Calculated properties

Crystal  Symmetry  Functional  Volume per atom [Å³ per atom]
VSn2S3Se3  R3  rVV10  23.9